Calculated properties

* zinc metavanadate (ZnV2O6) (P-31m): r2SCAN hull distance 99 meV per atom, E_coh 5.33 eV/atom, ρ 4.87 g/cm^3; vs lab value: ZnV2O6 (C2): density 4350 kg/m³
* C12H16N6NiO2S2 (P-1): r2SCAN+rVV10 number of electrons in occupied 3d states per Ni atom 8.2, Ni 3d-band center vs. VBM (occupied states) -1.65 eV, number of electrons in occupied 2p states per C atom 2.5, C 2p-band center vs. VBM (occupied states) -5.25 eV, number of electrons in occupied 2p states per O atom 5.0, O 2p-band center vs. VBM (occupied states) -4.94 eV
* CaCu2V2O8 (P2_1/c): r2SCAN shifted to the HSE06 gap refractive index at 589 nm normal to the ab plane 2.01, refractive index along the b axis at 589 nm 2.15, real part of the refractive index for E ∥ a at 589 nm 2.16
* K2Cu2USe4 (C2/m): r2SCAN+rVV10 max. atomic-sphere spin moment ms 2.04 μ_B
* NaCuZrS3 (Cmcm): r2SCAN 11 component of the elastic stiffness tensor in Voigt notation 142 GPa, 12 component of the elastic stiffness tensor in Voigt notation 18.8 GPa, 13 component of the elastic stiffness tensor in Voigt notation 20.3 GPa, 22 component of the elastic stiffness tensor in Voigt notation 57.1 GPa, 23 component of the elastic stiffness tensor in Voigt notation 18.2 GPa, 33 component of the elastic stiffness tensor in Voigt notation 152 GPa
* C14H15IO4S (P-1): r2SCAN+rVV10 mean Bader charge on carbon atoms 0.17 e, mean Bader charge on hydrogen atoms 0.07 e, mean Bader charge on oxygen atoms -1.22 e, mean Bader charge on sulfur atoms 1.38 e, mean Bader charge on iodine atoms 0.10 e
* Sc3ZrC2Te2 (P3m1): r2SCAN reflectance at a wavelength of 450 nm 35 %, reflectance at a wavelength of 550 nm 39 %, reflectance at a wavelength of 633 nm 41 %, reflectance at a wavelength of 650 nm 41 %
* KSr2PuBr8 (P2/m): r2SCAN+rVV10 m(Pu) 4.80 μ_B